Calculated properties

According to PBEsol, zinc-blende BeSe has a bulk elastic modulus of 81 GPa. In experiments on it, the bulk modulus is 92 GPa (zincblende).
According to MACE-MPA-0 (machine-learned potential), ScYN₂ [P4/nmm] has a bulk elastic modulus of 178 GPa.